{"compound": "Zn₃Hg₄CdS₈", "space_group": "P3m1, No. 156", "method": "PBEsol", "remark": "without LO-TO splitting", "highest Γ-point phonon frequency [cm-1]": 328}
{"compound": "Ti6N", "space_group": "P-31m", "system": "+1% biaxial strain in the (0001) plane", "method": "HSE06", "remark": "without LO-TO splitting", "highest Γ-point phonon frequency [cm-1]": 551}
{"compound": "InMg₃Ni₂Rh₂", "space_group": "Fmmm, No. 69", "system": "+3% biaxial strain in the (100) plane, other dimensions held", "method": "PBEsol", "remark": "without LO-TO splitting", "highest Γ-point phonon frequency [cm-1]": 306}
{"compound": "Hg₃CdS₄", "space_group": "P4̄3m, No. 215", "system": "on the lattice of MgHg3S4", "method": "HSE06", "remark": "without LO-TO splitting", "highest Γ-point phonon frequency [cm-1]": 294}
{"compound": "Sr₂SF₂", "space_group": "P3̄m1, No. 164", "method": "PET-MAD-S 1.6+D3(BJ) (machine-learned potential)", "remark": "without LO-TO splitting", "highest Γ-point phonon frequency [cm-1]": 294}
{"compound": "InSbO₃", "space_group": "R3m, No. 160", "system": "at 1.5 GPa", "method": "LDA", "remark": "without LO-TO splitting", "highest Γ-point phonon frequency [cm-1]": 694}
{"compound": "CdAg₂SiO₄", "space_group": "I4̄2m, No. 121", "system": "on the lattice of Ag2ZnSiO4", "method": "r2SCAN", "remark": "without LO-TO splitting", "highest Γ-point phonon frequency [cm-1]": 980}
{"compound": "Ga₂Au₂CaSr", "space_group": "P3̄m1, No. 164", "method": "MACE-MPA-0 (machine-learned potential)", "remark": "without LO-TO splitting", "highest Γ-point phonon frequency [cm-1]": 171}